Simulation summary

Within PBEsol, monoclinic As$_4$Hf$_3$Rh$_4$Ti (space group Pm, no. 6) is found to have a volume of 15.6 Å³ per atom.